DFT results

When YHCl2 in P63/mmc (uniaxial strain ε = -0.5% along [1-100]) is calculated with HSE06+D3(BJ), the calculated band gap Eg is 5.35 eV.